{"formula": "structure with chemical formula SnH2BrI", "xc": "Quantum ESPRESSO (B86bPBE-XDM)", "E_lattice [kJ mol⁻¹]": 81.6, "molar specific volume [cm³/mol]": 70.3}
{"formula": "SiF2Br(CH3)", "xc": "VASP (PBE-MBD)", "E_lattice [kJ mol⁻¹]": 42.7, "molar specific volume [cm³/mol]": 72.9}
{"formula": "structure with chemical formula CHI3", "xc": "VASP (PBE-TS)", "E_lattice [kJ mol⁻¹]": 79.6, "molar specific volume [cm³/mol]": 92.5}